Task: estimate the TM result for Pt5Zn3 (space group Cmmm, orthorhombic).
Answer: density of states within about 0.2 eV of the Fermi energy 0.540 states/eV per atom

Task: estimate the PBEsol result for Mg2FeIr4Ge3 (space group P-4m2, tetragonal).
Answer: density of states within about 0.2 eV of the Fermi energy 0.503 states/eV per atom, spin polarization P close to the Fermi level -14.06 % and highest spin moment of any atom 2.609 μB